First-principles data

Br3 Cs1 Pd1(110) surface (C2/c, #15), 19.0 Å slab
functional: GGA-PBEsol
surface energy: 0.1 J/m²